First-principles data

* Cu₆Sn₅ in C2/c, η′-phase structure, axes b < c < a, β = 98°, in shear on (100) along [010], other stresses relaxed: DFT-r2SCAN volume change (at 1.4% shear strain) 0.0 %, volume change (at 3.5% shear strain) 0.1 %, volume change (at 7% shear strain) 0.3 %, volume change (at 10.5% shear strain) 0.8 %, volume change (at 14% shear strain) 1.3 %, volume change (at 17.5% shear strain) 2.0 %
* Ru in P6₃/mmc, in tension along [2-1-13], other stresses relaxed: DFT-r2SCAN volume change (at 1% tensile strain) 0.5 %, volume change (at 2.5% tensile strain) 1.3 %, volume change (at 5% tensile strain) 2.5 %
* Mo in Im3̄m, ordered alloy with P on 1 of 16 Mo sites, neutral Mo15P cell of symmetry Pm-3m, in tension along [100], other stresses relaxed: DFT-r2SCAN volume change (at 15% tensile strain) 4.4 %
* Si₂Ti in Cmcm, C49 structure, axes a < c < b, in tension along [001], other stresses relaxed: DFT-r2SCAN volume change (at 1% tensile strain) 0.5 %, volume change (at 2.5% tensile strain) 1.3 %, volume change (at 5% tensile strain) 2.6 %, volume change (at 7.5% tensile strain) 4.1 %, volume change (at 10% tensile strain) 5.3 %, volume change (at 12.5% tensile strain) 6.7 %
* O₂Ti in I4₁/amd, anatase structure, in tension along [110], other stresses relaxed: DFT-r2SCAN volume change (at 1% tensile strain) 0.2 %, volume change (at 2.5% tensile strain) 0.4 %, volume change (at 5% tensile strain) 0.9 %
* RhAl in Pm-3m, in tension along [110], other stresses relaxed: DFT-r2SCAN (remark: past the first instability in r2SCAN) volume change (at 10% tensile strain) 5.7 %, volume change (at 12.5% tensile strain) 7.4 %, volume change (at 15% tensile strain) 9.1 %, volume change (at 17.5% tensile strain) 10.9 %, volume change (at 20% tensile strain) 12.7 %, volume change (at 22.5% tensile strain) 14.5 %
* Be in P63/mmc, in shear on (10-10) along [-12-10], other stresses relaxed: DFT-r2SCAN volume change (at 1.4% shear strain) 0.0 %, volume change (at 3.5% shear strain) 0.1 %, volume change (at 7% shear strain) 0.2 %, volume change (at 10.5% shear strain) 0.4 %, volume change (at 12.2% shear strain) 0.4 %, volume change (at 14% shear strain) 0.5 %
* MoSi₂ in P6₂22, C40 structure, in shear on (0001) along [01-10], other stresses relaxed: DFT-r2SCAN (remark: treated as a metal, though r2SCAN gives it a small gap) volume change (at 1.4% shear strain) 0.0 %, volume change (at 3.5% shear strain) 0.1 %, volume change (at 7% shear strain) 0.2 %, volume change (at 10.5% shear strain) 0.4 %, volume change (at 14% shear strain) 0.8 %, volume change (at 17.5% shear strain) 1.2 %
* CoAl in Pm-3m, in biaxial tension in (111), equal strains in the plane, free along its normal: DFT-r2SCAN (remark: run without spin, though a magnetic state lies lower at the highest stress) volume change (at 12% biaxial strain) 21.5 %, volume change (at 14% biaxial strain) 25.6 %, volume change (at 16% biaxial strain) 29.6 %, volume change (at 18% biaxial strain) 33.8 %, volume change (at 20% biaxial strain) 38.1 %, volume change (at 22% biaxial strain) 42.5 %
* TeZn in F4̄3m, in tension along [100], other stresses relaxed: DFT-r2SCAN volume change (at 1% tensile strain) 0.3 %, volume change (at 2.5% tensile strain) 0.7 %, volume change (at 5% tensile strain) 1.6 %, volume change (at 7.5% tensile strain) 2.5 %, volume change (at 10% tensile strain) 3.4 %, volume change (at 12.5% tensile strain) 4.5 %
* AsGa in F4̄3m, ordered alloy with Al on 1 of 8 Ga sites, neutral Ga7AlAs8 cell of symmetry F-43m, in shear on (111) along [11-2], other stresses relaxed: DFT-r2SCAN volume change (at 42% shear strain) -4.9 %, volume change (at 45.5% shear strain) -5.8 %
* Ge₃N₄ in P6₃/m, β-Si3N4-type structure, in tension along [10-10], other stresses relaxed: DFT-r2SCAN volume change (at 1% tensile strain) 0.4 %, volume change (at 2.5% tensile strain) 1.1 %, volume change (at 5% tensile strain) 2.0 %, volume change (at 7.5% tensile strain) 3.0 %, volume change (at 10% tensile strain) 4.1 %, volume change (at 12.5% tensile strain) 5.1 %
* NZr in Fm3̄m, in uniaxial strain normal to (110), lateral lattice held: DFT-r2SCAN (remark: past the first instability in r2SCAN) volume change (at 36% tensile strain) 36.0 %
* PtAl2 in Fm-3m, fluorite-type structure, under a constant hydrostatic pressure of 8 GPa, in tension along [100], other stresses relaxed, stress and strain counted from the hydrostatic state: DFT-r2SCAN (remark: past the first instability in r2SCAN) volume change (at 40% tensile strain) 9.0 %, volume change (at 42.5% tensile strain) 9.9 %, volume change (at 45% tensile strain) 10.9 %, volume change (at 47.5% tensile strain) 11.9 %, volume change (at 50% tensile strain) 12.9 %, volume change (at 52.5% tensile strain) 14.0 %
* NTi in Fm3̄m, ordered alloy with Nb on 1 of 8 Ti sites, neutral Ti7NbN8 cell of symmetry Fm-3m, in tension along [100], other stresses relaxed: DFT-r2SCAN volume change (at 1% tensile strain) 0.6 %, volume change (at 2.5% tensile strain) 1.6 %, volume change (at 5% tensile strain) 3.3 %, volume change (at 7.5% tensile strain) 5.0 %, volume change (at 10% tensile strain) 6.8 %, volume change (at 12.5% tensile strain) 8.5 %
* CuZn in Pm-3m, in tension along [100], other stresses relaxed: DFT-r2SCAN volume change (at 7.5% tensile strain) 0.1 %